Calculated properties

formula  system  theory  remark  result
indium zinc oxide (amorphous, 1 In per 5 Zn)  O atom (bonded to 1 In and 3 Zn; 3.14 Å from the defect) at an O vacancy (charge 0; the missing O was bonded to 4 Zn; nearest metals Zn at 1.5 Å, Zn at 1.8 Å, Zn at 2.0 Å, Zn at 2.4 Å and Zn at 3.2 Å)  HSE06 on r²SCAN geometries  such values missed their lab check; a learned potential made the glass  ¹⁷O quadrupole coupling C_Q (eQV_zz/h) 1.07 MHz
gas-phase reaction AlH2(OSiMe3) → AlH2 + OSiMe3  -  r²SCAN-D4//PBE0-D3(BJ)  not checked against measurements  reaction enthalpy for bond cleavage at 298 K 535.1 kJ mol⁻¹
an O vacancy near the interface of amorphous Al2O3 on amorphous InGaZnO4  3.8 Å into the amorphous InGaZnO4 from interface 1, at a site bonded to 3 Ga  TASK  one site in one model; the glass itself may hold the carrier; a nearby site is lower; a lower state of another sort isn't counted; not converged with the cell's size; a lower structure may be missing; the same calculation in HSE06 missed its lab check  thermodynamic transition level ε(+2/0) relative to the valence band maximum of amorphous InGaZnO4 2.16 eV
amorphous In-Ga-Zn oxide (In:Ga:Zn = 3:2:1)  Zn atom (neighbours O at 1.87, 1.91 and 2.06 Å; nearest metal Ga at 2.66 Å; 1.68 Å from the defect) at an O vacancy holding one H (charge 0; as H on metal; the missing O was bonded to 1 Ga and 3 Zn; nearest metals Zn at 1.7 Å, Ga at 1.8 Å, Zn at 2.0 Å, In at 3.2 Å and Ga at 3.5 Å)  LAK on r²SCAN geometries  not checked against measurements; a learned potential made the glass; the isotropic part lacks core polarization; this form is never the stable one in HSE06  isotropic value of the ⁶⁷Zn hyperfine A tensor 142 MHz; ⁶⁷Zn hyperfine tensor eigenvalue closest to zero 128 MHz; zinc-67 principal hyperfine parameter A of intermediate magnitude 134 MHz; largest-magnitude principal value of the ⁶⁷Zn hyperfine tensor 163 MHz